Simulation summary

| Formula | Space group | System | Theory | P-wave modulus M at small strain [GPa] |
|---|---|---|---|---|
| Ir | Fm-3m | strained along the (111) plane normal, no lateral cell relaxation | r²SCAN | 750 |